Calculated properties

Crystal, System, Functional, Remark, ⁶⁷Zn quadrupole coupling constant (C_Q) [MHz]
a-InGaZnO4 at a low density of 4.75 g/cm³, "Zn atom (bonded to 4 O; 3.40 Å from the defect) at an O vacancy holding one H (charge -1; as H on metal; the missing O was bonded to 1 In and 3 Zn; nearest metals Zn at 1.7 Å, In at 2.0 Å, Zn at 2.3 Å, Zn at 3.1 Å and Zn at 3.2 Å)", LAK on r2SCAN geometries, "such values missed their lab check; a learned potential made the glass; it may ionize in a larger cell; metals trap two of the electrons, and in HSE06 such forms are almost never as stable as charge +1", -20.8
"amorphous multicomponent oxide with In, Ga and Zn cations in a mole ratio of 1:3:6", "Zn atom (bonded to 4 O; 2.97 Å from the defect) at an O vacancy holding two H (charge +2; as one H on metal and a hydroxyl; the missing O was bonded to 1 In, 1 Ga and 2 Zn; nearest metals Ga at 1.9 Å, Zn at 2.0 Å, Zn at 2.2 Å, In at 3.1 Å and Ga at 3.5 Å)", LAK on r2SCAN geometries, "such values missed their lab check; a learned potential made the glass; the sign means little, as η is near 1", 27.9
amorphous In-Ga-Zn oxide (In:Ga:Zn = 5:1:3), "Zn atom (bonded to 4 O at 1.91 to 2.21 Å), defect-free, quenched sample 1", LAK on r2SCAN geometries, such values missed their lab check; a learned potential made the glass, -27.3
non-crystalline In-Zn oxide of metal composition In:Zn = 2:1, "Zn atom (bonded to 4 O at 1.94 to 2.07 Å), defect-free, quenched sample 2", LAK on r2SCAN geometries, such values missed their lab check; a learned potential made the glass, 17.6